Within rev-vdW-DF2//r2SCAN+rVV10, the reaction C4H9S* → C4H8 + S* + H* at a full inhibitor layer of butanethiol (bound by BuSH + NH2* → C4H9S* + NH3; 3.8 per nm²) on monoclinic HfO2(001) after amination to coverages of 3.8 nm⁻² bridging NH2 and 3.8 nm⁻² bridging OH (1.06 nm² cell) (remark: r2SCAN+rVV10 missed its lab check on layers' densities and losses; other bonds change too; the slab has a lower form) is found to have an energy change of reaction, with the products still adsorbed of 1.68 eV, an overall reaction energy to the desorbed, non-interacting products of 2.10 eV and a desorption energy E_des of the gas-phase product of 0.42 eV. The reaction HfCp(NMe2)3 → C11H22HfN3* + H* (by C-H scission; HfCp(NMe2)3 = (cyclopentadienyl)tris(dimethylamido)hafnium) on clean TiC (100) facet (1.21 nm² cell) was studied in r2SCAN+rVV10 (remark: not checked against measurements), where its adsorbed-product state energy with respect to the isolated reactants equals -1.21 eV.